According to DFT-LDA, Ba1 F1 Ga1 O2 in P4/mmm, tetragonal has a volume per atom of 12.4 Å³/atom.